Q: What does r2SCAN+U+rVV10 give for CsFe2PuCl8 (space group C2)?
A: The formation energy per atom is -1.73 eV per atom.